Formula	Space group	System	Method	Formation energy per atom [eV per atom]
Mg$_{2}$Tl	P$\bar{6}$2m	-	r2SCAN	-0.1
Pd$_{5}$InAl$_{2}$	I4/mmm	-	r2SCAN	-0.8
HfMoN2	P-6m2	-	HSE06	-0.9
Si2TeS2	Cc	-	r2SCAN+rVV10	-0.2
Mg2Pt4Al3	Cmce	no spin	r2SCAN	-1.0
LaTe$_{3}$	Cmcm	-	optB86b-vdW	-1.1
Th4Co3Sb8	P-4m2	-	r2SCAN+rVV10	-0.7
Hf$_{3}$SnO$_{8}$	P1	-	r2SCAN+rVV10	-3.4
Mg$_{2}$RuGe	Fm$\bar{3}$m	-	r2SCAN+rVV10	0.1
Sr$_{6}$PbO$_{8}$	Fm$\bar{3}$m	-	HSE06	-2.4
CuIn2AsTe2	Cc	-	r2SCAN+rVV10	-0.3
ordered Mg$_{0.5}$Zn$_{0.5}$Te	P$\bar{4}$m2	-	HSE06	-0.8